Calculated properties

DFT (r2SCAN) gives Pr5Si3N9 (space group Cmce) a Si–N nearest-neighbor distance of 1.71 Å and a Pr–N nearest-neighbor distance of 2.39 Å.

DFT (r2SCAN) predicts that the Y-Mg-Pt-Ga compound Y2MgPt3Ga4 (space group P-4m2, tetragonal) has a Pt–Ga nearest-neighbor distance of 2.44 Å, a Mg–Ga nearest-neighbor distance of 2.61 Å and an Y–Pt nearest-neighbor distance of 3.14 Å.

r2SCAN+rVV10 predicts that C24H18Cl2N2PdS2 (space group P-1) has a N–H nearest-neighbor distance of 1.02 Å, a H–C nearest-neighbor distance of 1.08 Å, a shortest C–C distance of 1.38 Å, a N–C nearest-neighbor distance of 1.38 Å, a C–S nearest-neighbor distance of 1.75 Å and a H–Cl nearest-neighbor distance of 2.31 Å.

r2SCAN+rVV10 gives Fr2RbTlCl6 (space group Fm-3m) a Tl–Cl nearest-neighbor distance of 2.58 Å, a Rb–Cl nearest-neighbor distance of 3.03 Å and a Fr–Cl nearest-neighbor distance of 3.98 Å.

DFT (r2SCAN) predicts that the V-Rh-Zn compound VRh3Zn2 (space group P4/mmm, tetragonal) has a Rh–Zn nearest-neighbor distance of 2.57 Å and a V–Rh nearest-neighbor distance of 2.57 Å.

DFT (r2SCAN) predicts that Ir4Ge3Si (space group Pm, monoclinic) has an Ir–Si nearest-neighbor distance of 2.41 Å and an Ir–Ge nearest-neighbor distance of 2.45 Å.

DFT (r2SCAN) gives Sn3O4 (space group Pbam) a Sn–O nearest-neighbor distance of 2.06 Å.

DFT (r2SCAN) gives barium palladium phosphide (BaPdP) (space group P213, cubic) a Pd–P nearest-neighbor distance of 2.38 Å and a Ba–P nearest-neighbor distance of 3.19 Å.

DFT (r2SCAN) gives rhodium zinc boride (Rh8Zn5B4) (space group Cmmm, orthorhombic) a Rh–B nearest-neighbor distance of 2.12 Å, a shortest Zn–Zn distance of 2.47 Å and a Rh–Zn nearest-neighbor distance of 2.57 Å.

DFT (r2SCAN) predicts that the Y-Ni-Rh-Ga compound Y2NiRh3Ga4 (space group P-4m2, tetragonal) has a Ni–Ga nearest-neighbor distance of 2.42 Å, a Rh–Ga nearest-neighbor distance of 2.42 Å and an Y–Ga nearest-neighbor distance of 3.14 Å.

DFT (r2SCAN) predicts that actinium magnesium thallium hydride (AcMgTlH) (space group P4/nmm, tetragonal) has an Ac–H nearest-neighbor distance of 2.62 Å and a Mg–Tl nearest-neighbor distance of 2.95 Å.

DFT (r2SCAN) predicts that the Ba-Ru-Sn compound BaRu3Sn6 (space group Cmcm, orthorhombic) has a Ru–Sn nearest-neighbor distance of 2.57 Å and a Ba–Sn nearest-neighbor distance of 3.55 Å.

r2SCAN+U gives potassium calcium cerium oxide (K3CaCe2O6) (space group C2/m, monoclinic) a Ce–O nearest-neighbor distance of 2.34 Å, a Ca–O nearest-neighbor distance of 2.42 Å and a K–O nearest-neighbor distance of 2.77 Å.

r2SCAN+U gives FeOF (space group P21/c) a Fe–O nearest-neighbor distance of 1.85 Å and a Fe–F nearest-neighbor distance of 2.05 Å.

DFT (r2SCAN) predicts that Pr2NF3 (space group C2/m, monoclinic) has a Pr–N nearest-neighbor distance of 2.35 Å and a Pr–F nearest-neighbor distance of 2.41 Å.

r2SCAN+rVV10 predicts that radium manganese nitride (Ra3MnN3) (space group P63/m, hexagonal) has a Mn–N nearest-neighbor distance of 1.71 Å and a Ra–N nearest-neighbor distance of 2.90 Å.

DFT (r2SCAN) gives SrNF (space group C2/m, monoclinic) a shortest N–N distance of 1.26 Å and a Sr–F nearest-neighbor distance of 2.47 Å.

DFT (r2SCAN) predicts that the Y-Co-Sn compound Y2CoSn3 (space group Cm, monoclinic) has a Co–Sn nearest-neighbor distance of 2.50 Å, an Y–Co nearest-neighbor distance of 2.94 Å and an Y–Sn nearest-neighbor distance of 3.08 Å.

r2SCAN+rVV10 gives La3AsS6 (space group Cmc21, orthorhombic) an As–S nearest-neighbor distance of 2.27 Å and a La–S nearest-neighbor distance of 2.82 Å.

DFT (r2SCAN) predicts that the Ti-Rh-Ir-Cu compound TiRhIrCu (space group Pmmm, orthorhombic) has an Ir–Cu nearest-neighbor distance of 2.64 Å and a Ti–Rh nearest-neighbor distance of 2.64 Å.

DFT (r2SCAN) gives the Ta-W compound Ta2W (space group I4/mmm, tetragonal) a Ta–W nearest-neighbor distance of 2.78 Å.

DFT (r2SCAN) gives Sc2SbAs (space group P63/mmc, hexagonal) a Sc–As nearest-neighbor distance of 2.76 Å and a Sc–Sb nearest-neighbor distance of 2.94 Å.

DFT (r2SCAN) predicts that scandium ruthenium arsenide (Sc4Ru7As6) (space group Im-3m, cubic) has a Ru–As nearest-neighbor distance of 2.53 Å and a Sc–Ru nearest-neighbor distance of 2.86 Å.

r2SCAN+rVV10 predicts that RbAu2PS4 (space group I222, orthorhombic) has a P–S nearest-neighbor distance of 2.07 Å, an Au–S nearest-neighbor distance of 2.32 Å and a Rb–S nearest-neighbor distance of 3.44 Å.

DFT (r2SCAN) predicts that lithium thallium neptunium oxide (Li2TlNpO6) (space group R3, rhombohedral) has a Li–O nearest-neighbor distance of 1.98 Å, a Np–O nearest-neighbor distance of 2.01 Å and a Tl–O nearest-neighbor distance of 2.22 Å.

r2SCAN+rVV10 predicts that Tl4US4 (space group C2/m) has a U–S nearest-neighbor distance of 2.67 Å and a Tl–S nearest-neighbor distance of 2.88 Å.

DFT (r2SCAN) gives titanium nickel rhodium germanide (TiNiRhGe) (space group I-4m2, tetragonal) a Ni–Ge nearest-neighbor distance of 2.63 Å, a Ti–Ni nearest-neighbor distance of 2.63 Å and a Ti–Rh nearest-neighbor distance of 2.63 Å.

DFT (r2SCAN) predicts that the La-Ir-Al compound La3Ir2Al4 (space group C2/m, monoclinic) has an Ir–Al nearest-neighbor distance of 2.46 Å, a La–Ir nearest-neighbor distance of 3.07 Å and a La–Al nearest-neighbor distance of 3.27 Å.

DFT (r2SCAN) predicts that cobalt zinc antimonide (CoZnSb) (space group Pnma, orthorhombic) has a Co–Zn nearest-neighbor distance of 2.49 Å and a Co–Sb nearest-neighbor distance of 2.56 Å.

DFT (r2SCAN) predicts that the Cr-Al compound Cr3Al (space group Fm-3m, cubic) has a Cr–Al nearest-neighbor distance of 2.60 Å and a shortest Cr–Cr distance of 2.60 Å.

DFT (r2SCAN) predicts that Sc2OSe2 (space group C2/m, monoclinic) has a Sc–O nearest-neighbor distance of 1.99 Å and a Sc–Se nearest-neighbor distance of 2.63 Å.

DFT (r2SCAN) predicts that hcp Sn (space group P63/mmc, hexagonal) has a shortest Sn–Sn distance of 3.34 Å.